Computed values

According to HSE06+SOC, Si0.90625Ge0.09375/Si0.15625Ge0.78125Sn0.0625 on Si0.5Ge0.5(001) has a conduction band offset (Si$_{0.15625}$Ge$_{0.78125}$Sn$_{0.0625}$ relative to Si$_{0.90625}$Ge$_{0.09375}$) of 0.494 eV, a valence band offset (Si$_{0.90625}$Ge$_{0.09375}$ relative to Si$_{0.15625}$Ge$_{0.78125}$Sn$_{0.0625}$) of -0.700 eV, a calculated band gap of Si$_{0.90625}$Ge$_{0.09375}$ of 0.819 eV and a calculated band gap of Si$_{0.15625}$Ge$_{0.78125}$Sn$_{0.0625}$ of 0.614 eV. According to a dielectric-dependent hybrid+SOC, Ba0.5Sr0.5TiO3/BiAl0.75Y0.25O3 on KTaO3(001) (remark: this method failed a lab check: barrier for electrons) has a conduction band offset (BiAl$_{0.75}$Y$_{0.25}$O$_{3}$ relative to Ba$_{0.5}$Sr$_{0.5}$TiO$_{3}$) of 0.640 eV. At the HSE06+SOC level, the ZnMgS (62.5% Zn)/GaAsP (43.75% P) interface, coherently strained to (110)-oriented ZnS$_{0.4375}$Se$_{0.5625}$ (remark: this method failed a lab check: barrier for electrons) shows a conduction band offset (GaAs$_{0.5625}$P$_{0.4375}$ relative to Zn$_{0.625}$Mg$_{0.375}$S) of 0.130 eV. At the HSE06+SOC level, the HgCdS (6.25% Hg)/Hg$_{0.375}$Mg$_{0.625}$S$_{0.8125}$Te$_{0.1875}$ interface, coherently strained to (001)-oriented Hg$_{0.0625}$Cd$_{0.9375}$S shows a conduction band offset (Hg$_{0.375}$Mg$_{0.625}$S$_{0.8125}$Te$_{0.1875}$ relative to Hg$_{0.0625}$Cd$_{0.9375}$S) of 0.221 eV, a valence band offset (Hg$_{0.0625}$Cd$_{0.9375}$S relative to Hg$_{0.375}$Mg$_{0.625}$S$_{0.8125}$Te$_{0.1875}$) of -0.379 eV, a calculated band gap of Hg$_{0.0625}$Cd$_{0.9375}$S of 1.976 eV and a calculated band gap of Hg$_{0.375}$Mg$_{0.625}$S$_{0.8125}$Te$_{0.1875}$ of 1.818 eV. According to HSE06+SOC, the Al$_{0.625}$Ga$_{0.375}$As$_{0.125}$P$_{0.875}$/GaAsP (50% P) interface, coherently strained to (110)-oriented Al$_{0.375}$Ga$_{0.625}$P has a conduction band offset (GaAs$_{0.5}$P$_{0.5}$ relative to Al$_{0.625}$Ga$_{0.375}$As$_{0.125}$P$_{0.875}$) of 0.288 eV, a valence band offset (Al$_{0.625}$Ga$_{0.375}$As$_{0.125}$P$_{0.875}$ relative to GaAs$_{0.5}$P$_{0.5}$) of -0.651 eV, a calculated band gap of Al$_{0.625}$Ga$_{0.375}$As$_{0.125}$P$_{0.875}$ of 2.087 eV and a calculated band gap of GaAs$_{0.5}$P$_{0.5}$ of 1.723 eV. According to a dielectric-dependent hybrid+SOC, the PbHf$_{0.25}$Ti$_{0.75}$O$_{3}$/Ba$_{0.5}$Sr$_{0.5}$Zr$_{0.25}$Ti$_{0.75}$O$_{3}$ interface, coherently strained to (001)-oriented SrTiO$_{3}$ (remark: this method failed a lab check: barrier for electrons) has a conduction band offset (Ba$_{0.5}$Sr$_{0.5}$Zr$_{0.25}$Ti$_{0.75}$O$_{3}$ relative to PbHf$_{0.25}$Ti$_{0.75}$O$_{3}$) of -0.044 eV. At the a dielectric-dependent hybrid+SOC level, the PbZr$_{0.75}$Ti$_{0.25}$O$_{3}$/SrZr$_{0.25}$Hf$_{0.75}$O$_{3}$ interface, coherently strained to (001)-oriented SrZr$_{0.25}$Hf$_{0.75}$O$_{3}$ (remark: this method failed a lab check: barrier for electrons) shows a conduction band offset (SrZr$_{0.25}$Hf$_{0.75}$O$_{3}$ relative to PbZr$_{0.75}$Ti$_{0.25}$O$_{3}$) of 1.775 eV. According to a dielectric-dependent hybrid+SOC, the β-(In$_{0.125}$Ga$_{0.875}$)$_{2}$O$_{3}$/β-Al$_{0.75}$In$_{0.5}$Ga$_{0.75}$O$_{3}$ interface, coherently strained to (001)-oriented β-Ga$_{2}$O$_{3}$ has a conduction band offset (β-Al0.75In0.5Ga0.75O3 relative to β-(In0.125Ga0.875)2O3) of 0.229 eV, a calculated band gap of β-(In0.125Ga0.875)2O3 of 4.863 eV and a calculated band gap of β-Al$_{0.75}$In$_{0.5}$Ga$_{0.75}$O$_{3}$ of 4.990 eV. At the HSE06+SOC level, InAs0.0625P0.9375/In0.8125Ga0.1875P on InP(001) shows a conduction band offset (In$_{0.8125}$Ga$_{0.1875}$P relative to InAs$_{0.0625}$P$_{0.9375}$) of 0.083 eV, a valence band offset (InAs$_{0.0625}$P$_{0.9375}$ relative to In$_{0.8125}$Ga$_{0.1875}$P) of -0.024 eV, a calculated band gap of InAs$_{0.0625}$P$_{0.9375}$ of 1.309 eV and a calculated band gap of In$_{0.8125}$Ga$_{0.1875}$P of 1.368 eV. At the HSE06+SOC level, Si0.6875Ge0.3125/Si0.21875Ge0.78125 on Si0.4375Ge0.5625(001) shows a conduction band offset (Si$_{0.21875}$Ge$_{0.78125}$ relative to Si$_{0.6875}$Ge$_{0.3125}$) of 0.383 eV, a valence band offset (Si$_{0.6875}$Ge$_{0.3125}$ relative to Si$_{0.21875}$Ge$_{0.78125}$) of -0.375 eV, a calculated band gap of Si$_{0.6875}$Ge$_{0.3125}$ of 0.855 eV and a calculated band gap of Si$_{0.21875}$Ge$_{0.78125}$ of 0.863 eV. At the a dielectric-dependent hybrid+SOC level, the BiSc$_{0.5}$In$_{0.5}$O$_{3}$/Ca$_{0.5}$Pb$_{0.5}$Hf$_{0.75}$Ti$_{0.25}$O$_{3}$ interface, coherently strained to (001)-oriented BiSc$_{0.5}$In$_{0.5}$O$_{3}$ (remark: this method failed a lab check: barrier for electrons) shows a conduction band offset (Ca$_{0.5}$Pb$_{0.5}$Hf$_{0.75}$Ti$_{0.25}$O$_{3}$ relative to BiSc$_{0.5}$In$_{0.5}$O$_{3}$) of 0.058 eV. At the HSE06+SOC level, the GaAs/Al$_{0.375}$Ga$_{0.625}$As$_{0.625}$P$_{0.375}$ interface, coherently strained to (110)-oriented GaAs shows a conduction band offset (Al$_{0.375}$Ga$_{0.625}$As$_{0.625}$P$_{0.375}$ relative to GaAs) of 0.314 eV, a valence band offset (GaAs relative to Al$_{0.375}$Ga$_{0.625}$As$_{0.625}$P$_{0.375}$) of 0.343 eV, a calculated band gap of GaAs of 1.304 eV and a calculated band gap of Al$_{0.375}$Ga$_{0.625}$As$_{0.625}$P$_{0.375}$ of 1.962 eV.